First-principles data

Within PBE0-D3(BJ)//ωB97X-D3(BJ), the SiF3OH···H2O precursor complex on the gas-phase protolysis pathway to SiF2(OH)2 + HF (spin singlet) (remark: not checked against measurements) is found to have an enthalpy change from the free reactants at 298 K of -30.8 kJ/mol. Within r²SCAN-D4//ωB97X-D3(BJ), the reactant complex of the gas-phase protolysis In(NH2)2F + NH3 → In(NH2)3 + HF (singlet) (remark: not checked against measurements) is found to have an enthalpy change from the free reactants at 298 K of -90.9 kJ/mol. Within PBE0-D3(BJ)//ωB97X-D3(BJ), the product complex of the gas-phase protolysis Cu(P(CH3)3)(acac) + HI → Cu(P(CH3)3)I + Hacac (singlet; Hacac: acetylacetone (enol), acac: acetylacetonate) (remark: not checked against measurements) is found to have an enthalpy change from the free reactants at 298 K of -121.4 kJ/mol. Within PBE0-D3(BJ)//ωB97X-D3(BJ), the product complex of the gas-phase protolysis Ru(MeCp)2 + HCl → Ru(MeCp)Cl + MeCpH (singlet; MeCpH: 1-methylcyclopentadiene) (remark: not checked against measurements) is found to have an enthalpy change from the free reactants at 298 K of 37.8 kJ/mol. Within PW6B95-D3(BJ)//ωB97X-D3(BJ), the product complex of the gas-phase ligand exchange Al(CH3)2Cl + BBr3 → Al(CH3)BrCl + BBr2CH3 (singlet) (remark: not checked against measurements) is found to have an enthalpy change from the free reactants at 298 K of -151.8 kJ/mol. an intermediate of the gas-phase ligand exchange Mo(CH2CHCH2)Cp(CO)2 + GeH4 → MoHCp(CO)2 + GeH3CH2CHCH2 (2S+1 = 1, sole reacting bonds present: Mo–C (reactant side), Mo–H (product side)) was studied in PW6B95-D3(BJ)//ωB97X-D3(BJ) (remark: not checked against measurements), where its enthalpy change from the free reactants at 298 K equals 84.2 kJ/mol. Within PW6B95-D3(BJ)//ωB97X-D3(BJ), the product complex of the gas-phase ligand exchange V(N(CH3)2)4 + SiH2Cl2 → V(N(CH3)2)3Cl + SiH2ClN(CH3)2 (doublet spin state) (remark: not checked against measurements) is found to have an enthalpy change from the free reactants at 298 K of -82.6 kJ/mol. an intermediate of the gas-phase ligand exchange Ir(acac)(cod) + BCl3 → Ir(cod)Cl + BCl2OC(CH3)(CHC(CH3)(O)) (singlet, with both the old and the new bonds; acac: acetylacetonate, cod: 1,5-cyclooctadiene) was studied in PW6B95-D3(BJ)//ωB97X-D3(BJ) (remark: not checked against measurements), where its enthalpy change from the free reactants at 298 K equals -41.6 kJ/mol. the initial complex of TaH2F3 with SiH4 on the gas-phase ligand-exchange pathway to TaH3F2 + SiH3F (spin singlet) was studied in PW6B95-D3(BJ)//ωB97X-D3(BJ) (remark: not checked against measurements), where its enthalpy change from the free reactants at 298 K equals -33.0 kJ/mol. the reactant complex of the gas-phase abstraction Cu(P(CH3)3)(acac) + O → Cu(CH3C(O)CHC(CH2)O)(P(CH3)3) + OH (triplet; acac: acetylacetonate) was studied in PBE0-D3(BJ)//ωB97X-D3(BJ) (remark: not checked against measurements), where its enthalpy change from the free reactants at 298 K equals -168.9 kJ/mol. the initial complex of MoF5 with SiH(CH3)3 on the gas-phase ligand-exchange pathway to MoHF4 + SiF(CH3)3 (doublet spin state) was studied in r²SCAN-D4//ωB97X-D3(BJ) (remark: not checked against measurements), where its enthalpy change from the free reactants at 298 K equals -54.8 kJ/mol. Within PBE0-D3(BJ)//ωB97X-D3(BJ), the BBr3···(CH3)2NNH2 precursor complex on the gas-phase protolysis pathway to BBr2NHN(CH3)2 + HBr (spin singlet) (remark: not checked against measurements) is found to have an enthalpy change from the free reactants at 298 K of -143.3 kJ/mol.